| formula | space group | functional | result |
|---|---|---|---|
| Na8Fe2Bi7As2 | I4/mmm | r²SCAN | volume 26.0 Å³/atom |
| Nb3 Sn2 Ti3 | C222_1 | GGA-PBE | modulus of elasticity in shear 29 GPa; Young's modulus 82 GPa |
| Ruddlesden-Popper Ba4Zr3S10 | I4/mmm | r2SCAN+rVV10 | density 4.27 g/cm^3; energy above the convex hull of competing phases 13 meV/atom; crystal binding energy relative to isolated atoms 5.57 eV per atom |
| Cl6 Cs1 Mo1 V1 | P3m1 | GGA-PBE | density 2.81 g/cm^3; energy above the convex hull of competing phases 58 meV/atom; crystal binding energy relative to isolated atoms 3.67 eV per atom |
| Cs5 Fe4 S9 | C2/m | r²SCAN | formation energy -1.03 eV per atom |
| LaSeI | Pnma | GGA-PBE | volume 31.7 Å³/atom |
| Ag1 F1 Pb1 S1 | Cmme | HSE | computed min. direct gap 2.13 eV |
| K2TlGdO4 | R-3m | r²SCAN | net magnetization 0.00 μB per atom |